DFT results

r2SCAN+rVV10 run on clean monoclinic HfO2(001) substrate after CO adsorption, adsorbed without dissociation, 0.95/nm² (remark: the surface is metastable, as it has a lower form; a bond of the surface opens) finished: shortest bond from adsorbate C to surface Hf = 2.23 Å, shortest bond from adsorbate O to surface Hf = 2.10 Å, shortest bond from adsorbate C to surface O = 1.32 Å, largest change in C-O bond length on adsorption = 0.142 Å
rev-vdW-DF2 run on CH2N adsorbed on the Si-terminated HfSi(210) surface (b < c < a) finished: shortest bond from adsorbate C to surface Hf = 2.33 Å, shortest bond from adsorbate N to surface Si = 1.82 Å, shortest bond from adsorbate N to surface Hf = 2.15 Å, C-H bond length within the adsorbate = 1.10 Å, C-N bond length within the adsorbate = 1.41 Å